Calculations on GaAs (dopant: Be, doping density: 10^20.1/cm³, growth: 900 °C at anion share 0.56) with HSE (33% exact exchange) defect energies in mass action (remark: in holes, at the solubility limit) yield a log10 of the doping limit per cm³ of 20.18. Calculations on AcRuSn2 [P21/m] with DFT (r2SCAN) yield a net moment of 0.0 μB/atom.